Calculated properties

Q: What does ωB97M-V with measured sublimation enthalpies give for W(CH3)6(g) + 6 H2O2(g) → W(s) + 6 CO2(g) + 15 H2(g) (remark: this method missed its lab check)?
A: The reaction enthalpy at 298 K is -18.19 eV.